Simulation summary

shorted SrRuO3(001)/BaTiO3(001)/SrRuO3(001) MFM stack (tetragonal P4mm ferroelectric, RuO2 electrode termination), 13 cation planes thick, ending in BaO, cubic perovskite SrRuO3 strained to fit the film, abrupt single-domain model, planes counted from the interface that the polarization points away from by r2SCAN+rVV10 (remark: not checked against measurements) -> layer-projected DOS at the Fermi energy, cation layer 7 2.6e-06 per eV per cation, layer-projected DOS at the Fermi energy, cation layer 8 0.00015 per eV per cation, layer-projected DOS at the Fermi energy, cation layer 9 2.1e-05 per eV per cation, layer-projected DOS at the Fermi energy, cation layer 10 0.0028 per eV per cation, layer-projected DOS at the Fermi energy, cation layer 11 0.00088 per eV per cation, layer-projected DOS at the Fermi energy, cation layer 12 0.045 per eV per cation
zero-bias MIM junction of FE Hf0.5Zr0.5O2(001) (Pca2_1) with Mo(110) on both sides, 8 cation planes thick, ordered alloy, bcc Mo strained to fit the film, abrupt single-domain model, polarization counted from cubic fluorite, with 1/2 H added for each outermost cation at its top interface, polarized toward the top interface, planes counted from the interface that the polarization points away from by r2SCAN+rVV10 (remark: not checked against measurements) -> layer-projected DOS at the Fermi energy, cation layer 7 0.0066 per eV per cation, layer-projected DOS at the Fermi energy, cation layer 8 0.15 per eV per cation
tetragonal P4mm PbTiO3(001) ferroelectric capacitor with V(001) electrodes under short-circuit boundary conditions, 17 cation planes thick, ending in TiO2, bcc V strained to fit the film, abrupt single-domain model, planes counted from the interface that the polarization points away from by r2SCAN+rVV10 (remark: not checked against measurements; the electrode is strained by up to 7.9%) -> layer-projected DOS at the Fermi energy, cation layer 7 0.18 per eV per cation, layer-projected DOS at the Fermi energy, cation layer 8 0.0025 per eV per cation, layer-projected DOS at the Fermi energy, cation layer 9 0.24 per eV per cation, layer-projected DOS at the Fermi energy, cation layer 10 0.0037 per eV per cation, layer-projected DOS at the Fermi energy, cation layer 11 0.36 per eV per cation, layer-projected DOS at the Fermi energy, cation layer 12 0.0053 per eV per cation
shorted SrRuO3(001)/PbTiO3(001)/SrRuO3(001) MFM stack (tetragonal P4mm ferroelectric, SrO electrode termination), 17 cation planes thick, ending in TiO2, cubic perovskite SrRuO3 strained to fit the film, abrupt single-domain model, with Sn in place of all the outermost cations at its top interface, polarized toward the top interface, planes counted from the interface that the polarization points away from by r2SCAN+rVV10 (remark: not checked against measurements) -> layer-projected DOS at the Fermi energy, cation layer 7 3.8e-07 per eV per cation, layer-projected DOS at the Fermi energy, cation layer 8 5.1e-08 per eV per cation, layer-projected DOS at the Fermi energy, cation layer 9 5.9e-08 per eV per cation, layer-projected DOS at the Fermi energy, cation layer 10 2e-08 per eV per cation, layer-projected DOS at the Fermi energy, cation layer 11 2.6e-07 per eV per cation, layer-projected DOS at the Fermi energy, cation layer 12 6.9e-07 per eV per cation
wurtzite AlN(0001) capacitor with short-circuited Al(111) electrodes, single-domain film of 8 cation layers, sharp interfaces, fcc Al electrodes strained to the film lattice, layer 1 at the interface P points away from by r2SCAN+rVV10 (remark: not checked against measurements; an electrode reconstructed) -> layer-projected DOS at the Fermi energy, cation layer 7 0.0043 per eV per cation, layer-projected DOS at the Fermi energy, cation layer 8 0.032 per eV per cation
shorted metal-insulator-metal capacitor with CoAl(110) electrodes and a wurtzite GaN(0001) dielectric, 8 cation layers in the film, CoAl (CsCl prototype) strained to the film's in-plane lattice, sharp-interface monodomain model, layers indexed from tail to head of P by r2SCAN+rVV10 (remark: not checked against measurements) -> layer-projected DOS at the Fermi energy, cation layer 7 0.013 per eV per cation, layer-projected DOS at the Fermi energy, cation layer 8 0.057 per eV per cation
tetragonal P4mm PbTiO3(001) ferroelectric capacitor with Pt(001) electrodes under short-circuit boundary conditions, 17 cation planes thick, ending in PbO, at -2% biaxial strain, fcc Pt strained to fit the film, abrupt single-domain model, planes counted from the interface that the polarization points away from by r2SCAN+rVV10 (remark: not checked against measurements) -> layer-projected DOS at the Fermi energy, cation layer 7 6.2e-06 per eV per cation, layer-projected DOS at the Fermi energy, cation layer 8 9.7e-07 per eV per cation, layer-projected DOS at the Fermi energy, cation layer 9 7.1e-07 per eV per cation, layer-projected DOS at the Fermi energy, cation layer 10 4.4e-07 per eV per cation, layer-projected DOS at the Fermi energy, cation layer 11 4.4e-06 per eV per cation, layer-projected DOS at the Fermi energy, cation layer 12 1e-05 per eV per cation
zero-bias MIM junction of FE ZrO2(001) (Pca2_1) with Nb(110) on both sides, 8 cation planes thick, bcc Nb strained to fit the film, abrupt single-domain model, polarization counted from cubic fluorite, planes counted from the interface that the polarization points away from by r2SCAN+rVV10 (remark: not checked against measurements) -> layer-projected DOS at the Fermi energy, cation layer 7 0.036 per eV per cation, layer-projected DOS at the Fermi energy, cation layer 8 0.25 per eV per cation
t-BaTiO3(001) (space group P4mm) between VN(001) electrodes in short circuit, 17 cation planes thick, ending in TiO2, rock-salt VN strained to fit the film, abrupt single-domain model, planes counted from the interface that the polarization points away from by r2SCAN+rVV10 (remark: not checked against measurements) -> layer-projected DOS at the Fermi energy, cation layer 7 0.10 per eV per cation, layer-projected DOS at the Fermi energy, cation layer 8 0.0015 per eV per cation, layer-projected DOS at the Fermi energy, cation layer 9 0.12 per eV per cation, layer-projected DOS at the Fermi energy, cation layer 10 0.0019 per eV per cation, layer-projected DOS at the Fermi energy, cation layer 11 0.18 per eV per cation, layer-projected DOS at the Fermi energy, cation layer 12 0.0028 per eV per cation